Simulation summary

DFT-LDA predicts that cubic Co4N (Pm-3m) has a total magnetic moment per atom of 1.20 μB per atom.

mBEEF gives monoclinic Al2Cu2Pt (Cm) an E_f of -0.63 eV per atom.